Relaxed structures from a DFT study of these cases:
- a Si dangling bond (backed by three N) with added S near the interface of Si3N4 on the polar faces of GaN
- a Si dangling bond (backed by three N) near the interface of Si3N4 on the polar faces of GaN

They can include metastable forms and reference structures, such as a clean host or a free molecule. Learned potentials proposed many of the starting structures, and made any amorphous part.

A periodic cell (Ga75H20N146SSi50, charge +1), relaxed in r2SCAN:
292
Lattice="11.4786 0 0 -0.4415 11.4701 0 -0.2932 -0.2245 23.9293" pbc="T T T"
H 7.236 10.346 0.008
N 10.111 1.188 0.45
N -0.048 6.619 0.533
N 9.117 4.39 0.685
N 6.055 5.007 0.742
N 1.642 0.425 0.835
N 6.924 1.989 0.816
N 3.771 2.725 0.843
N 2.114 8.864 0.838
N 10.49 9.625 0.787
N 4.265 11.111 0.763
N 0.682 3.53 0.862
N 2.981 5.788 0.878
N 8.239 7.362 0.93
N 5.199 8.128 1.005
N 7.373 10.409 1.005
Ga 8.681 2.482 1.25
Ga 9.187 10.958 1.342
Ga 0.348 1.649 1.388
Ga 5.623 3.181 1.434
Ga 10.885 4.862 1.425
Ga 4.67 6.286 1.441
Ga 1.711 7.039 1.371
Ga 10.074 7.834 1.355
Ga 0.789 10.184 1.401
Ga 6.498 0.289 1.456
Ga 3.318 0.918 1.463
Ga 2.511 4.095 1.473
Ga 7.784 5.562 1.455
Ga 3.844 9.379 1.528
Ga 6.956 8.634 1.594
N 8.758 2.503 3.266
N 10.921 4.836 3.339
N 10.062 7.849 3.31
N 9.18 10.937 3.308
N 6.494 0.202 3.404
N 3.433 0.957 3.405
N 0.315 1.735 3.351
N 5.607 3.275 3.377
N 2.521 4.01 3.41
N 7.827 5.553 3.372
N 4.766 6.326 3.398
N 1.643 7.101 3.353
N 3.857 9.389 3.437
N 0.771 10.129 3.367
N 6.968 8.624 3.488
Ga 1.645 0.452 4.003
Ga 10.05 1.238 4.002
Ga 6.973 2.005 3.961
Ga 3.853 2.746 4.035
Ga 0.758 3.511 4.002
Ga 9.165 4.269 3.98
Ga 6.058 5.042 4.03
Ga 2.974 5.815 3.99
Ga -0.096 6.605 4.02
Ga 8.312 7.336 4.023
Ga 2.075 8.87 4.036
Ga 10.491 9.648 3.984
Ga 7.418 10.438 4.025
Ga 5.185 8.098 4.063
Ga 4.306 11.176 4.072
N 6.979 1.999 5.928
N 9.187 4.281 5.928
N 2.992 5.813 5.949
N 10.502 9.654 5.938
N 1.662 0.464 5.966
N 10.066 1.23 5.959
N 3.872 2.753 5.979
N 0.781 3.516 5.952
N 6.087 5.043 5.964
N -0.093 6.588 5.962
N 8.318 7.349 5.959
N 5.198 8.107 5.994
N 2.101 8.883 5.978
N 7.427 10.426 5.968
N 4.316 11.174 6.009
Ga 6.534 0.223 6.603
Ga 3.419 0.979 6.629
Ga 0.355 1.74 6.625
Ga 8.737 2.501 6.583
Ga 5.645 3.254 6.591
Ga 2.548 4.032 6.602
Ga 10.953 4.793 6.587
Ga 7.859 5.559 6.563
Ga 4.755 6.31 6.598
Ga 1.686 7.093 6.596
Ga 10.079 7.884 6.6
Ga 6.979 8.633 6.574
Ga 3.867 9.382 6.614
Ga 0.782 10.159 6.625
Ga 9.193 10.919 6.612
N 8.749 2.507 8.533
N 5.651 3.249 8.54
N 10.984 4.796 8.537
N 7.871 5.573 8.497
N 4.777 6.299 8.543
N 1.709 7.098 8.535
N 10.102 7.913 8.545
N 6.989 8.637 8.517
N 6.535 0.211 8.561
N 3.43 0.983 8.58
N 0.38 1.74 8.594
N 2.566 4.029 8.558
N 3.88 9.369 8.552
N 0.805 10.16 8.591
N 9.206 10.92 8.569
Ga 9.199 4.309 9.12
Ga 6.119 5.028 9.147
Ga -0.062 6.605 9.126
Ga 8.33 7.362 9.11
Ga 5.227 8.092 9.128
Ga 10.08 1.239 9.188
Ga 6.984 1.998 9.178
Ga 3.886 2.765 9.222
Ga 0.827 3.522 9.243
Ga 3.004 5.808 9.194
Ga 2.121 8.87 9.216
Ga 7.433 10.412 9.175
Ga 4.303 11.157 9.167
Ga 1.694 0.454 9.283
Ga 10.537 9.688 9.277
N 9.21 4.348 11.043
N -0.05 6.636 11.042
N 8.361 7.383 11.025
N 10.076 1.254 11.127
N 6.998 1.99 11.145
N 6.149 4.999 11.098
N 3.012 5.81 11.142
N 5.258 8.058 11.065
N 7.43 10.417 11.145
N 4.272 11.113 11.101
N 3.899 2.774 11.181
N 0.841 3.537 11.244
N 2.145 8.846 11.177
N 1.715 0.44 11.26
N 10.559 9.75 11.31
Ga 10.973 4.873 11.642
Ga 6.472 0.187 11.677
Ga 8.785 2.572 11.681
Ga 7.883 5.626 11.696
Ga 4.803 6.261 11.683
Ga 10.115 7.9 11.711
Ga 7.02 8.604 11.666
Ga 3.94 9.3 11.712
Ga 5.671 3.24 11.767
Ga 1.679 7.058 11.792
Ga 9.138 11.012 11.842
Ga 3.483 0.978 11.87
Ga 0.358 1.724 11.859
Ga 2.613 4.069 11.941
Ga 0.93 10.123 12.003
H 3.698 1.136 13.442
H 0.243 1.537 13.402
N 6.112 0.09 13.511
N 9.005 2.943 13.529
N 10.833 5.189 13.584
N 8.116 5.757 13.614
N 5.042 6.116 13.583
N 10.049 7.801 13.608
N 7.043 8.281 13.557
N 1.427 7.122 13.718
N 4.097 8.699 13.702
N 2.971 4.318 13.828
N 9.061 0.002 13.905
N 5.598 3.184 13.892
H 0.022 4.518 13.992
N 1.594 9.826 13.97
H 6.573 3.447 14.088
Si 9.193 4.559 14.062
Si 8.456 7.395 14.098
Si 5.545 7.625 14.124
H 4.29 9.642 14.074
Si -0.18 6.818 14.266
Si 4.574 4.695 14.38
Si 2.406 8.342 14.417
H 0.527 2.666 14.487
H 9.332 10.945 14.451
Si 6.979 11.236 14.545
Si 5.656 1.405 14.574
Si 8.896 1.719 14.698
N 0.6 3.41 15.188
N 7.309 1.408 15.26
Si 2.209 3.957 15.303
Si 0.964 10.565 15.313
N 1.568 0.777 15.572
N 9.233 4.295 15.73
N 10.736 10.594 15.727
N 5.77 7.669 15.839
N 8.533 7.844 15.801
N 6.578 10.2 15.802
N 4.698 0.524 15.885
N 10.154 1.802 15.897
N 3.393 2.791 15.887
N -0.362 6.749 16.036
N 4.726 4.908 16.134
N 2.831 8.034 16.087
Si 10.641 3.428 16.176
Si -0.072 0.759 16.317
Si 3.069 1.216 16.289
H 9.077 5.088 16.334
Si 7.122 8.651 16.268
N 1.988 5.293 16.457
Si 4.407 8.048 16.698
Si 5.292 10.895 16.831
Si 9.822 7.545 16.895
Si 4.551 3.406 17.02
N 1.356 9.963 16.982
H 6.514 2.253 17.069
Si 0.503 5.699 17.193
Si 3.489 5.491 17.27
Si -0.303 10.148 17.347
N 4.308 9.597 17.487
N 11.058 4.158 17.635
N 5.759 2.47 17.731
H 6.883 5.871 17.655
Si 2.56 9.03 17.669
N -0.12 0.27 18.046
N 2.672 1.376 17.954
N 10.35 8.849 17.963
N 7.284 8.867 17.97
N 6.86 0.092 18.064
N 9.393 6.392 18.102
N 4.034 6.997 18.057
N 3.497 4.069 18.234
H 2.143 0.617 18.362
Si 7.925 5.811 18.69
N 0.646 6.627 18.673
Si 7.404 10.404 18.797
Si 2.57 2.777 18.915
Si 9.986 3.792 19.046
Si 6.098 1.321 19.051
N 9.611 2.128 19.133
N 5.059 7.153 19.065
Si 6.429 8.179 19.226
Si 10.37 0.643 19.444
N 8.28 4.346 19.42
Si 10.56 6.45 19.413
N 2.223 8.675 19.41
H 8.624 2.068 19.462
N 8.962 10.617 19.517
Si 10.118 9.235 19.645
N 4.931 0.21 19.834
N 1.094 2.878 19.901
Si 1.735 6.994 20.023
N 10.796 4.902 20.095
N 7.279 6.858 20.111
N 5.52 4.57 20.166
N 6.417 9.662 20.164
N 6.958 2.019 20.276
N 3.626 2.599 20.253
N 9.798 7.715 20.319
N 2.456 5.354 20.398
Si 5.645 6.202 20.378
N 2.199 0.301 20.508
Si 7.026 3.648 20.477
Si 1.803 10.025 20.533
N 0.038 9.804 20.557
Si 0.902 4.455 20.651
Si 3.766 1.015 20.765
Si 3.908 4.19 20.761
Si 4.841 10.286 20.769
Si 1.085 1.508 21.049
H -0.333 10.596 21.107
N 10.982 0.812 21.181
H 0.272 8.134 21.449
N 0.704 7.212 21.538
Si 8.609 7.333 21.469
N 3.289 9.912 21.588
H 7.627 0.867 21.825
Si 7.237 10.093 21.859
N 8.391 0.212 22.07
N 7.231 4.153 22.198
N 8.091 8.714 22.248
S 5.087 6.682 22.292
N 5.588 10.441 22.336
N 0.588 4.729 22.357
N 9.407 5.978 22.35
N 4.062 1.039 22.456
Si 9.775 1.172 22.515
N 1.581 2.267 22.531
N 10.007 2.944 22.519
N 4.204 3.849 22.451
Si -0.262 6.172 22.659
Si 8.857 4.314 22.841
Si 5.674 4.631 22.946
Si 4.064 10.944 22.966
Si 3.314 2.457 23.053
Si 0.256 3.262 23.08
H 1.889 8.637 23.748
H 10.157 9.402 23.695
H 7.874 7.274 23.85
H 4.945 7.981 23.919

A periodic cell (Ga75H20N146SSi50, net moment 1 μB), relaxed in r2SCAN:
292
Lattice="11.4786 0 0 -0.4415 11.4701 0 -0.2932 -0.2245 23.9293" pbc="T T T"
H 7.451 10.203 0.003
N 10.165 1.22 0.435
N 0.032 6.616 0.543
N 9.183 4.394 0.691
N 1.692 0.412 0.829
N 7 1.928 0.779
N 3.844 2.687 0.845
N 0.766 3.553 0.839
N 6.14 4.925 0.809
N 2.162 8.831 0.833
N 10.546 9.621 0.791
N 4.29 11.057 0.758
N 3.052 5.744 0.903
N 8.316 7.328 0.943
N 5.277 8.054 1.009
N 7.452 10.364 0.999
Ga 8.736 2.485 1.253
Ga 9.252 10.958 1.344
Ga 6.548 0.225 1.413
Ga 0.411 1.664 1.355
Ga 5.701 3.131 1.424
Ga 10.952 4.861 1.424
Ga 4.755 6.271 1.413
Ga 1.787 7.005 1.376
Ga 10.135 7.825 1.353
Ga 0.851 10.161 1.389
Ga 3.372 0.879 1.466
Ga 2.589 4.061 1.488
Ga 7.841 5.54 1.485
Ga 3.933 9.276 1.48
Ga 6.983 8.571 1.57
N 0.36 1.724 3.332
N 8.799 2.487 3.267
N 10.97 4.815 3.343
N 10.111 7.831 3.315
N 9.231 10.928 3.311
N 6.54 0.167 3.374
N 3.477 0.928 3.407
N 5.66 3.226 3.379
N 2.571 3.973 3.425
N 7.878 5.53 3.401
N 4.81 6.275 3.416
N 1.692 7.073 3.362
N 3.901 9.354 3.419
N 0.817 10.109 3.362
N 7.024 8.598 3.487
Ga 1.684 0.433 3.991
Ga 10.098 1.225 3.995
Ga 7.017 1.964 3.957
Ga 3.906 2.712 4.037
Ga 0.803 3.491 4.003
Ga 9.213 4.25 3.988
Ga 6.1 5.003 4.028
Ga 3.026 5.785 3.988
Ga -0.049 6.586 4.021
Ga 8.358 7.318 4.027
Ga 5.231 8.059 4.03
Ga 2.125 8.847 4.024
Ga 10.537 9.629 3.98
Ga 7.462 10.407 4.008
Ga 4.351 11.133 4.049
N 7.011 1.969 5.929
N 9.218 4.259 5.938
N 10.531 9.635 5.94
N 1.689 0.446 5.962
N 10.097 1.213 5.958
N 3.904 2.728 5.985
N 0.809 3.496 5.958
N 6.119 5.013 5.972
N 3.018 5.79 5.957
N -0.066 6.569 5.968
N 8.348 7.329 5.968
N 5.228 8.083 5.982
N 2.128 8.864 5.974
N 7.457 10.405 5.961
N 4.347 11.149 5.996
Ga 6.562 0.195 6.599
Ga 3.449 0.951 6.62
Ga 0.382 1.72 6.627
Ga 8.765 2.479 6.586
Ga 5.677 3.228 6.593
Ga 2.578 4.011 6.601
Ga 10.981 4.776 6.593
Ga 7.886 5.539 6.565
Ga 4.785 6.289 6.59
Ga 1.713 7.074 6.594
Ga 10.105 7.866 6.604
Ga 7.002 8.612 6.567
Ga 3.899 9.357 6.602
Ga 0.811 10.14 6.622
Ga 9.218 10.9 6.609
N 8.76 2.49 8.54
N 5.668 3.229 8.545
N 10.993 4.784 8.546
N 7.881 5.559 8.503
N 4.789 6.282 8.543
N 1.717 7.083 8.537
N 6.997 8.621 8.515
N 3.892 9.351 8.546
N 6.548 0.188 8.562
N 3.445 0.96 8.577
N 0.39 1.721 8.6
N 2.577 4.011 8.561
N 10.111 7.9 8.554
N 0.818 10.145 8.594
N 9.216 10.904 8.57
Ga 9.205 4.295 9.127
Ga -0.053 6.596 9.137
Ga 8.334 7.35 9.115
Ga 5.234 8.077 9.131
Ga 10.087 1.222 9.194
Ga 6.994 1.973 9.187
Ga 3.898 2.744 9.213
Ga 0.833 3.509 9.241
Ga 6.128 5.013 9.15
Ga 3.014 5.795 9.193
Ga 2.135 8.854 9.217
Ga 7.444 10.39 9.181
Ga 4.318 11.134 9.169
Ga 1.708 0.438 9.284
Ga 10.547 9.675 9.28
N 8.343 7.378 11.032
N 10.064 1.244 11.136
N 9.197 4.341 11.051
N 6.14 4.987 11.104
N 3.004 5.802 11.14
N -0.06 6.635 11.057
N 5.245 8.048 11.07
N 4.275 11.093 11.107
N 6.993 1.961 11.155
N 3.895 2.757 11.17
N 0.826 3.527 11.24
N 2.144 8.833 11.176
N 7.43 10.394 11.151
N 1.72 0.43 11.272
N 10.554 9.744 11.314
Ga 10.959 4.868 11.649
Ga 6.476 0.155 11.703
Ga 8.773 2.565 11.694
Ga 7.869 5.624 11.708
Ga 4.796 6.254 11.696
Ga 10.091 7.899 11.723
Ga 6.996 8.588 11.695
Ga 3.931 9.282 11.741
Ga 5.668 3.221 11.767
Ga 1.675 7.05 11.81
Ga 3.494 0.966 11.857
Ga 0.349 1.713 11.854
Ga 2.601 4.053 11.916
Ga 9.126 11 11.86
Ga 0.927 10.104 12.003
H 3.802 1.138 13.445
H 0.202 1.524 13.392
N 6.094 -0.008 13.533
N 8.944 2.958 13.546
N 10.789 5.206 13.583
N 8.077 5.781 13.626
N 5.007 6.109 13.594
N 9.994 7.826 13.622
N 6.979 8.287 13.588
N 1.399 7.131 13.735
N 4.055 8.685 13.738
N 2.942 4.28 13.791
N 9.018 0.002 13.927
N 5.571 3.144 13.855
H -0.02 4.542 14.001
N 1.562 9.82 13.954
H 6.541 3.39 14.084
Si 9.145 4.579 14.075
Si 8.397 7.424 14.137
H 4.26 9.624 14.114
Si 5.491 7.615 14.187
Si 4.548 4.655 14.344
Si -0.222 6.843 14.256
H 0.434 2.664 14.445
Si 5.572 1.33 14.544
Si 2.379 8.341 14.472
H 9.313 10.972 14.477
Si 6.95 11.185 14.602
Si 8.822 1.721 14.704
N 0.542 3.399 15.15
Si 0.885 10.602 15.244
N 7.237 1.381 15.26
Si 2.165 3.909 15.257
N 1.511 0.809 15.5
N 9.194 4.335 15.744
N 10.659 10.651 15.671
N 3.357 2.742 15.84
N 8.466 7.867 15.844
N 4.642 0.462 15.888
N 10.081 1.841 15.909
N 5.691 7.657 15.902
N 6.58 10.185 15.911
N -0.393 6.796 16.008
N 4.7 4.839 16.075
Si 10.602 3.465 16.169
N 2.799 8.045 16.162
Si -0.113 0.812 16.271
Si 3.012 1.18 16.27
H 9.037 5.127 16.353
N 1.944 5.257 16.389
Si 7.038 8.603 16.419
Si 9.799 7.59 16.888
Si 4.37 7.929 16.896
N 1.277 10.031 16.887
Si 5.259 10.873 16.894
H 6.409 2.061 17.037
Si 4.53 3.349 16.965
Si 0.494 5.758 17.143
Si 3.438 5.397 17.193
Si -0.373 10.205 17.29
N 4.239 9.588 17.516
N 11.066 4.214 17.609
Si 2.502 9.17 17.584
N 5.692 2.372 17.7
H 6.803 6.058 17.834
N 2.592 1.349 17.923
N 10.288 8.926 17.933
N -0.151 0.323 17.998
N 9.391 6.439 18.078
N 4.054 6.697 18.092
N 7.109 8.803 18.128
N 6.842 0.14 18.154
N 3.492 4.004 18.188
H 2.018 0.62 18.32
H 8.753 2.145 18.623
N 0.597 6.758 18.576
Si 7.92 6.002 18.791
Si 7.378 10.393 18.848
Si 2.671 2.734 18.926
Si 10.059 3.895 19.05
Si 5.916 1.304 19.132
N 9.638 2.214 19.12
N 8.355 4.444 19.346
N 2.097 8.857 19.323
Si 10.366 0.699 19.417
Si 10.563 6.512 19.361
N 8.974 10.688 19.51
Si 10.102 9.297 19.636
Si 6.517 8.166 19.673
Si 4.271 6.295 19.828
Si 1.593 7.272 19.934
N 4.986 -0.061 19.963
N 1.305 3.031 19.964
N 3.828 2.304 20.103
N 10.931 4.982 20.071
N 4.88 8.008 20.128
N 5.428 4.909 20.152
N 7.491 6.9 20.229
N 2.556 5.867 20.252
N 9.901 7.769 20.307
N 6.636 9.802 20.296
N 6.403 2.482 20.359
Si 7.12 4.046 20.449
N 2.141 0.323 20.503
Si 1.127 4.66 20.611
N -0.04 9.898 20.588
Si 1.697 10.067 20.563
Si 4.745 9.738 20.698
Si 3.77 0.753 20.78
Si 4.899 3.378 20.76
N 10.988 0.945 21.134
Si 1.13 1.607 21.054
H -0.4 10.708 21.11
Si 8.696 7.379 21.462
H 0.152 8.23 21.521
N 0.7 7.372 21.559
N 3.132 9.868 21.651
Si 7.373 10.14 21.837
N 8.351 0.326 22.137
N 7.352 4.304 22.184
N 0.776 4.832 22.319
N 8.281 8.812 22.274
N 4.533 3.616 22.42
N 9.538 6.035 22.36
N 5.515 10.054 22.415
N 4.08 0.933 22.458
Si 9.813 1.278 22.509
N 1.684 2.301 22.536
N 10.125 3.044 22.521
H 7.564 0.831 22.566
S 5.259 6.728 22.631
Si -0.163 6.238 22.655
Si 8.959 4.402 22.848
H 5.466 9.137 22.894
Si 0.39 3.357 23.05
Si 5.774 4.733 22.996
Si 3.949 10.823 22.955
Si 3.434 2.406 23.057
H 1.926 8.583 23.741
H 10.176 9.389 23.699
H 7.922 7.193 23.862

A periodic cell (Ga75H20N146SSi50, charge -1), relaxed in r2SCAN:
292
Lattice="11.4786 0 0 -0.4415 11.4701 0 -0.2932 -0.2245 23.9293" pbc="T T T"
H 7.257 10.23 0.03
N 10.159 1.231 0.44
N 0.025 6.626 0.535
N 9.17 4.407 0.682
N 1.684 0.426 0.847
N 6.986 1.959 0.8
N 3.835 2.699 0.834
N 0.751 3.558 0.832
N 6.126 4.97 0.765
N 2.167 8.851 0.846
N 10.54 9.633 0.788
N 4.301 11.078 0.773
N 3.043 5.755 0.925
N 8.304 7.358 0.943
N 5.272 8.08 1.046
N 7.422 10.39 1.013
Ga 8.731 2.496 1.248
Ga 9.225 10.963 1.314
Ga 6.528 0.251 1.432
Ga 0.4 1.671 1.357
Ga 5.684 3.162 1.419
Ga 10.944 4.874 1.413
Ga 4.744 6.332 1.413
Ga 1.781 7.026 1.372
Ga 10.126 7.838 1.351
Ga 0.849 10.171 1.39
Ga 3.38 0.877 1.453
Ga 2.578 4.067 1.479
Ga 7.832 5.569 1.462
Ga 3.959 9.291 1.489
Ga 6.948 8.597 1.581
N 0.35 1.737 3.337
N 8.792 2.501 3.269
N 10.962 4.828 3.337
N 10.108 7.842 3.316
N 9.219 10.939 3.299
N 6.53 0.19 3.397
N 3.47 0.945 3.406
N 5.65 3.249 3.375
N 2.559 3.983 3.422
N 7.869 5.545 3.385
N 4.8 6.283 3.428
N 1.684 7.088 3.365
N 3.883 9.381 3.446
N 0.805 10.122 3.367
N 7.029 8.617 3.512
Ga 1.679 0.446 3.983
Ga 10.088 1.233 3.988
Ga 7.008 1.985 3.953
Ga 3.896 2.726 4.032
Ga 0.794 3.502 3.999
Ga 9.204 4.266 3.978
Ga 6.093 5.023 4.027
Ga 3.018 5.796 3.98
Ga -0.054 6.599 4.017
Ga 8.352 7.333 4.024
Ga 5.223 8.08 4.008
Ga 2.118 8.863 4.027
Ga 10.524 9.644 3.973
Ga 7.455 10.424 4.01
Ga 4.339 11.151 4.058
N 7.005 1.984 5.931
N 9.213 4.27 5.934
N 10.523 9.645 5.939
N 1.684 0.455 5.962
N 10.09 1.221 5.957
N 3.898 2.739 5.985
N 0.802 3.506 5.958
N 6.116 5.024 5.974
N 3.01 5.798 5.957
N -0.072 6.578 5.968
N 8.345 7.335 5.971
N 5.221 8.093 5.979
N 2.119 8.872 5.983
N 7.452 10.419 5.969
N 4.341 11.163 6.009
Ga 6.556 0.208 6.6
Ga 3.442 0.962 6.622
Ga 0.376 1.728 6.621
Ga 8.759 2.489 6.581
Ga 5.671 3.239 6.592
Ga 2.572 4.021 6.599
Ga 10.975 4.785 6.59
Ga 7.882 5.548 6.565
Ga 4.78 6.302 6.582
Ga 1.708 7.081 6.593
Ga 10.1 7.875 6.602
Ga 6.994 8.62 6.558
Ga 3.894 9.365 6.597
Ga 0.804 10.149 6.619
Ga 9.212 10.909 6.609
N 8.757 2.496 8.537
N 5.663 3.235 8.547
N 10.99 4.788 8.545
N 7.878 5.563 8.505
N 4.785 6.287 8.541
N 1.714 7.086 8.539
N 6.993 8.626 8.514
N 3.889 9.356 8.547
N 6.544 0.195 8.565
N 3.44 0.966 8.58
N 0.386 1.727 8.598
N 2.574 4.016 8.562
N 10.108 7.904 8.554
N 0.814 10.149 8.595
N 9.213 10.909 8.573
Ga 9.203 4.299 9.125
Ga -0.055 6.599 9.136
Ga 8.33 7.355 9.113
Ga 5.231 8.081 9.13
Ga 10.084 1.227 9.192
Ga 6.99 1.979 9.186
Ga 3.894 2.749 9.216
Ga 0.831 3.513 9.24
Ga 6.123 5.018 9.151
Ga 3.013 5.799 9.194
Ga 2.133 8.858 9.216
Ga 7.44 10.394 9.18
Ga 4.314 11.138 9.169
Ga 1.704 0.442 9.284
Ga 10.544 9.68 9.281
N 9.198 4.341 11.049
N 8.343 7.378 11.031
N 10.062 1.243 11.133
N 6.139 4.986 11.106
N 3.005 5.801 11.143
N -0.059 6.634 11.056
N 5.243 8.047 11.071
N 4.273 11.093 11.108
N 6.992 1.965 11.154
N 3.894 2.757 11.173
N 0.827 3.527 11.24
N 2.145 8.832 11.176
N 7.428 10.394 11.152
N 1.715 0.428 11.268
N 10.554 9.743 11.316
Ga 10.96 4.867 11.649
Ga 6.473 0.158 11.702
Ga 8.773 2.565 11.692
Ga 7.87 5.623 11.708
Ga 4.796 6.253 11.704
Ga 10.091 7.897 11.722
Ga 6.995 8.587 11.697
Ga 3.931 9.282 11.747
Ga 5.666 3.221 11.773
Ga 1.676 7.05 11.813
Ga 3.489 0.964 11.863
Ga 0.349 1.712 11.853
Ga 2.603 4.054 11.926
Ga 9.126 11 11.861
Ga 0.929 10.101 12.007
H 3.759 1.121 13.442
H 0.201 1.526 13.39
N 6.101 0.006 13.533
N 8.95 2.951 13.542
N 10.794 5.198 13.581
N 8.083 5.774 13.625
N 5.013 6.102 13.601
N 9.999 7.818 13.618
N 6.983 8.277 13.587
N 1.403 7.121 13.736
N 4.061 8.678 13.742
N 2.947 4.282 13.799
N 9.027 -0.006 13.922
N 5.576 3.139 13.863
H -0.014 4.535 14.001
N 1.571 9.805 13.953
H 6.548 3.389 14.084
Si 9.151 4.572 14.075
Si 8.403 7.418 14.138
H 4.261 9.614 14.127
Si 5.496 7.608 14.198
Si -0.218 6.835 14.258
H 0.452 2.663 14.448
Si 4.552 4.653 14.361
Si 2.388 8.325 14.484
H 9.322 10.964 14.474
Si 5.597 1.334 14.566
Si 6.957 11.18 14.599
Si 8.838 1.714 14.702
N 0.553 3.4 15.152
Si 0.897 10.592 15.242
N 7.258 1.376 15.264
Si 2.176 3.91 15.272
N 1.524 0.8 15.483
N 9.2 4.323 15.742
N 10.672 10.643 15.666
N 3.368 2.733 15.834
N 8.475 7.861 15.839
N 4.657 0.457 15.887
N 10.099 1.832 15.898
N 5.699 7.645 15.909
N 6.582 10.173 15.896
N -0.392 6.784 16.004
N 4.702 4.832 16.091
Si 10.612 3.456 16.169
N 2.808 8.022 16.17
Si -0.096 0.803 16.267
Si 3.021 1.171 16.263
H 9.04 5.112 16.355
N 1.954 5.252 16.405
Si 7.046 8.596 16.417
Si 9.803 7.583 16.891
Si 4.381 7.902 16.92
N 1.292 10.021 16.88
Si 5.271 10.858 16.899
Si 4.532 3.336 16.976
H 6.425 2.062 17.052
Si 0.497 5.75 17.146
Si 3.446 5.389 17.233
Si -0.359 10.197 17.289
N 4.247 9.575 17.5
N 11.068 4.208 17.606
Si 2.514 9.157 17.588
N 5.696 2.358 17.706
H 6.808 6.043 17.813
N 2.59 1.336 17.909
N 10.304 8.917 17.928
N -0.133 0.321 17.988
N 6.864 0.126 18.141
N 9.386 6.434 18.079
N 4.069 6.685 18.132
N 7.134 8.8 18.117
N 3.482 3.975 18.187
H 2.058 0.586 18.324
N 0.582 6.755 18.569
H 8.729 2.136 18.685
Si 7.912 5.989 18.783
Si 2.668 2.708 18.929
Si 7.403 10.388 18.853
Si 10.059 3.888 19.046
Si 5.92 1.266 19.131
N 9.65 2.207 19.108
N 8.355 4.429 19.335
N 2.095 8.839 19.316
Si 10.38 0.692 19.411
Si 10.556 6.509 19.365
N 9.004 10.685 19.484
Si 10.114 9.296 19.634
Si 6.524 8.176 19.66
N 4.978 -0.071 19.914
Si 4.313 6.292 19.932
Si 1.596 7.252 19.915
N 1.299 3.014 19.96
N 3.819 2.266 20.099
N 5.457 4.818 20.058
N 10.929 4.975 20.066
N 4.9 8.038 20.122
N 2.533 5.83 20.224
N 7.471 6.879 20.223
N 9.884 7.771 20.305
N 6.681 9.791 20.289
N 6.43 2.434 20.367
Si 7.094 4.032 20.409
N 2.136 0.307 20.491
Si 1.127 4.648 20.601
N -0.028 9.879 20.594
Si 1.72 10.049 20.57
Si 4.913 3.321 20.723
Si 3.774 0.708 20.786
Si 4.8 9.762 20.754
Si 1.131 1.588 21.049
N 10.991 0.935 21.131
H -0.385 10.693 21.109
N 0.696 7.356 21.544
Si 8.678 7.375 21.458
H 0.164 8.225 21.512
N 3.147 9.872 21.641
Si 7.259 10.107 21.904
N 8.37 0.29 22.14
N 7.321 4.345 22.167
N 0.767 4.82 22.313
N 9.533 6.025 22.348
N 8.186 8.743 22.312
N 4.518 3.571 22.386
S 4.685 6.463 22.418
N 5.537 10.166 22.361
H 7.567 0.825 22.494
N 4.062 0.904 22.464
Si 9.801 1.26 22.499
N 1.666 2.287 22.535
N 10.1 3.037 22.512
H 5.657 7.384 22.501
Si -0.169 6.231 22.642
Si 8.946 4.405 22.838
Si 3.416 2.365 23.044
Si 0.372 3.347 23.04
Si 5.747 4.654 22.967
Si 4.053 10.792 22.953
H 10.182 9.392 23.696
H 1.942 8.617 23.755
H 7.942 7.298 23.865
